Task: estimate the GGA-PBEsol result for BaNa4Sb2 in R-3m, rhombohedral (same cell size and shape as Na4BaAs2) (remark: without LO-TO splitting).
Answer: highest phonon wavenumber at q = 0 (without LO–TO splitting) 246 cm⁻¹

Q: What does PET-MAD-S 1.6 (machine-learned potential) give for Ba2SH2 in I4/mmm (remark: without LO-TO splitting)?
A: The highest phonon wavenumber at q = 0 (without LO–TO splitting) is 902 cm⁻¹.

Task: estimate the GGA-PBEsol result for AlZr2Hf in I4/mmm, tetragonal (remark: without LO-TO splitting).
Answer: highest phonon wavenumber at q = 0 (without LO–TO splitting) 260 cm⁻¹

Q: What does rVV10 give for Ca2Ba2IBr7 in Cm, monoclinic (same cell size and shape as Sr2Ca2IBr7) (remark: without LO-TO splitting)?
A: The highest phonon wavenumber at q = 0 (without LO–TO splitting) is 215 cm⁻¹.

Task: estimate the GAM result for ZnCdBe2Te4 in P3m1, trigonal (remark: without LO-TO splitting).
Answer: highest phonon wavenumber at q = 0 (without LO–TO splitting) 452 cm⁻¹

Q: What does GGA-PBEsol give for AuNa2PO4 in I-42m, tetragonal (remark: without LO-TO splitting)?
A: The highest phonon wavenumber at q = 0 (without LO–TO splitting) is 963 cm⁻¹.

Task: estimate the r²SCAN result for Ni5Ir in Cmmm, orthorhombic (under biaxial strain of -2.25% in the (010) plane) (remark: without LO-TO splitting).
Answer: highest phonon wavenumber at q = 0 (without LO–TO splitting) 294 cm⁻¹

Task: estimate the GGA-PBEsol result for Ga2InYN4 in I-4, tetragonal (-3.6% biaxial strain in (001), no Poisson relaxation) (remark: without LO-TO splitting).
Answer: highest phonon wavenumber at q = 0 (without LO–TO splitting) 697 cm⁻¹

Task: estimate the r²SCAN result for TaRbO3 in Pm-3m, cubic (same cell size and shape as KTaO3) (remark: without LO-TO splitting).
Answer: highest phonon wavenumber at q = 0 (without LO–TO splitting) 520 cm⁻¹

Task: estimate the GGA-PBEsol result for rhombohedral LaGaO3 in R-3c (+1.2% biaxial strain in the (0001) plane) (remark: without LO-TO splitting).
Answer: highest phonon wavenumber at q = 0 (without LO–TO splitting) 675 cm⁻¹

Q: What does GGA-PBEsol give for CuAgBa2Te2F2 in P-4m2, tetragonal (under an applied pressure of 2 GPa) (remark: without LO-TO splitting)?
A: The highest phonon wavenumber at q = 0 (without LO–TO splitting) is 251 cm⁻¹.

Q: What does HSE give for SnCdSiO5 in C2/c, monoclinic (under an applied pressure of 8 GPa) (remark: without LO-TO splitting)?
A: The highest phonon wavenumber at q = 0 (without LO–TO splitting) is 1004 cm⁻¹.

Q: What does optB88-vdW give for 1T-SnSe2 (remark: without LO-TO splitting)?
A: The highest phonon wavenumber at q = 0 (without LO–TO splitting) is 226 cm⁻¹.

Task: estimate the r²SCAN result for Be2CdS2Se in Imm2, orthorhombic (-1.6% uniaxial deformation along [100]) (remark: without LO-TO splitting).
Answer: highest phonon wavenumber at q = 0 (without LO–TO splitting) 561 cm⁻¹

Q: What does r²SCAN give for AlGaP2 in P-4m2, tetragonal (under an applied pressure of 3 GPa) (remark: without LO-TO splitting)?
A: The highest phonon wavenumber at q = 0 (without LO–TO splitting) is 459 cm⁻¹.

Q: What does PET-OMat-S (machine-learned potential) give for GaMn2Ge in Fm-3m, cubic (remark: without LO-TO splitting)?
A: The highest phonon wavenumber at q = 0 (without LO–TO splitting) is 228 cm⁻¹.